formula; symmetry; case; functional; remark; result
SrAl2Se4; Cccm, no. 66; Fe_Al defect; HSE06; -; "(−/0) level relative to the valence band maximum 1.62 eV; (−/0) level's depth below the conduction band minimum 2.48 eV; (2−/−) level relative to the valence band maximum 3.89 eV; (2−/−) level's depth below the conduction band minimum 0.21 eV"
RbAlSiO4; Pna21, no. 33; Al_Si defect; r2SCAN with HSE06 band edges; further charges may be stable; "(−/0) level relative to the valence band maximum 2.38 eV; (−/0) level's depth below the conduction band minimum 3.87 eV"